Calculated properties

crystal & system & functional & remark & result \\
\hline
pristine palladium (111) substrate & Ru atom (bonded to 7 C, and to 3 Pd of the surface) of intact adsorbed Ru(EtCp)2, adsorption density 0.95 nm⁻² & r2SCAN+rVV10 & partly dissociated, with a bond stretched by over 18% & Ru-C bond length (min) 2.14 angstrom; largest bonded Ru–C distance 2.35 angstrom; min. Ru-Pd bond length (to surface) 2.50 angstrom; longest adsorbate–surface Ru–Pd bond 2.97 angstrom; z coordinate relative to the highest non-hydrogen atom of the slab without adsorbate 2.2 angstrom \\
amorphous Al2O3 surface at a coverage of 7.2 OH per nm² & Ru atom (in a molecule with no bond to the surface; bonded to 10 C) of intact adsorbed (benzene)(1,3-cyclohexadiene)ruthenium, adsorption density 0.90 nm⁻² & r2SCAN+rVV10 & one small patch, and a learned potential made the glass; the surface is metastable, as it has a lower form & Ru-C bond length (min) 2.12 angstrom; largest bonded Ru–C distance 2.25 angstrom; z coordinate relative to the highest non-hydrogen atom of the slab without adsorbate 1.5 angstrom \\